Calculated properties

- monoclinic NaLi2TaO4 in C2/m: PBEsol (remark: doubtful: the cell and its end members may not have kept one structure) energy of mixing from Li3TaO4 and Na3TaO4 in the C2/m structure 27.41 meV/atom